Calculated properties

Crystal & Case & Functional & Remark & Result \\
\hline
TS for inward diffusion of O at Rh(100) & oxygen coverage 1.7 nm⁻², connecting the most favorable sites at most 2.15 Å and 2.15–4.3 Å beneath the surface & rev-vdW-DF2 & the saddle leads to a state with a displaced host atom & lower frequency of the two O modes orthogonal to the reaction coordinate in a rigid host 338 cm-1; O local vibrational mode (LVM) frequency, higher of two normal to the migration path, host frozen 363 cm-1 \\
transition state for diffusion of O into the Al-terminated γ-TiAl(110) surface & indices of the four-atom cell, the most weakly bound atom of an adsorbed layer of 10.2 O atoms/nm² (7 per cell), with the others left on the surface, between its most stable site up to 2.15 Å deep and that 2.15 to 5 Å deep & rev-vdW-DF2 & - & lower frequency of the two O modes orthogonal to the reaction coordinate in a rigid host 357 cm-1; O local vibrational mode (LVM) frequency, higher of two normal to the migration path, host frozen 583 cm-1 \\
Si-terminated ZrSi2(021) with O at the transition state for inward diffusion & axes c < a < b, the most weakly bound atom of an adsorbed layer of 9.8 O atoms/nm² (6 per cell), with the others left on the surface, between its most stable site on the surface and that up to 2.58 Å deep & rev-vdW-DF2 & magnetic, but relaxed without spin & lower frequency of the two O modes orthogonal to the reaction coordinate in a rigid host 198 cm-1; O local vibrational mode (LVM) frequency, higher of two normal to the migration path, host frozen 683 cm-1 \\
additional O atom in a-Hf41Si11N48 & in one cell, at the highest saddle of the easiest endless path, with nearby atoms Si 1.69, Si 1.73, Hf 2.34 Å away & DFT-r2SCAN & a learned potential made the glass; no mode is imaginary here, as the unstable one also moves the host & wavenumber of the lowest of three localised oxygen modes in a rigid host 93 cm-1; O local vibrational mode (LVM) frequency (middle of three, fixed host) 440 cm-1; oxygen vibrational wavenumber in the fixed host (highest of three modes) 704 cm-1 \\
transition state for diffusion of O into the Si-terminated C49-TiSi2(021) surface & axes a < c < b, the most weakly bound atom of an adsorbed layer of 9.8 O atoms/nm² (8 per cell), with the others left on the surface, between its most stable site on the surface and that up to 2.37 Å deep & rev-vdW-DF2 & the real surface would probably be partly covered by its own adatoms; the layer reconstructs the surface, and other reconstructions may be lower; the highest saddle may be that of a move along the surface & lower frequency of the two O modes orthogonal to the reaction coordinate in a rigid host 424 cm-1; O local vibrational mode (LVM) frequency, higher of two normal to the migration path, host frozen 609 cm-1 \\
atomic O on the Al-terminated RuAl(100) surface & the most weakly bound atom of an adsorbed layer of 9.8 O atoms/nm² (7 per cell), with the others left on the surface, most stable site & rev-vdW-DF2 & the layer reconstructs the surface, and other reconstructions may be lower & wavenumber ν̃ of the lowest of three localised oxygen vibrations in a static lattice 310 cm-1; median of the three oxygen vibration frequencies in the rigid-lattice approximation 444 cm-1; ν_max(O) (highest of 3 modes, fixed host) 642 cm-1 \\
additional O atom in a-TaB2 & in one cell, at the most stable site, with nearby atoms B 1.48, Ta 2.08, Ta 2.14, Ta 2.19 Å away & DFT-r2SCAN & a learned potential made the glass & wavenumber of the lowest of three localised oxygen modes in a rigid host 404 cm-1; O local vibrational mode (LVM) frequency (middle of three, fixed host) 574 cm-1; oxygen vibrational wavenumber in the fixed host (highest of three modes) 655 cm-1 \\
subsurface O interstitial at the Al-terminated θ-CuAl2(001) surface & O coverage 5.5 atoms/nm² (4 per cell), most weakly bound atom at its most stable site 2.15–5 Å below the surface, the rest staying adsorbed & rev-vdW-DF2 & - & wavenumber ν̃ of the lowest of three localised oxygen vibrations in a static lattice 357 cm-1; median of the three oxygen vibration frequencies in the rigid-lattice approximation 394 cm-1; ν_max(O) (highest of 3 modes, fixed host) 506 cm-1 \\